Simulation summary

crystal, space group, method, density of states N(E) averaged over approximately EF ± 0.2 eV [states/eV per atom]
trigonal NbWS₂Te₂, "P3m1, trigonal", BEEF-vdW, 0.631